Simulation summary

PBE run on S2 W1, two-dimensional crystal, uniaxially strained in-plane by +1.5%, normal to a shortest lattice vector finished: energy difference ΔE with respect to the unstrained lattice = 2.825 meV per atom, uniaxial stress (tension positive) = 2.035 N/m